First-principles data

DFT-PBEsol gives Sn2GeSiO8 [P-1] a calculated VBM–CBM gap of 1.53 eV.

DFT-PBE predicts that Be2SiGeAs4 [I-4] has a conduction-band effective mass of 0.30 m_0.

BLYP predicts that Cu3Ru [Pm-3m] (remark: doubtful: it includes the strain energy of another functional's geometry) has an alloy formation energy referenced to the Fm-3m phases of copper and ruthenium of 232.1 meV/atom.

DFT-PBE gives titanium-site hafnium in LiTiO2 [I4_1/amd] (1 in 8) an a-axis length of 4.109 Å, a unit-cell edge length c of 8.556 Å, an average bond length at the dopant site (6 nearest neighbors) of 2.091 Å and a volumetric strain based on volume per atom of 2.546 %.

revPBE predicts that Au9Cd3SnPb2 [R3] (remark: doubtful: the cell and its end members may not have kept one structure) has an alloy formation enthalpy from the P3m1 parent compounds Au3CdPb and Au3CdSn of -0.503 meV/atom.

MACE-MPA-0 (machine-learned potential) gives TaMoN2 [Imm2] a frequency of the lowest Γ-point optical mode (negative values denote imaginary frequencies) of 101.4 cm-1.

DFT-PBEsol gives an isolated sheet of NbW2S6 a N(E) within ~0.4 eV of EF of 0.335 states/eV per atom.

SevenNet-l3i5 (machine-learned potential) predicts that a neutral interstitial oxygen atom in pyrite-type CuS2 (24-atom cell, S-rich) has a formation energy E_f of -0.34 eV.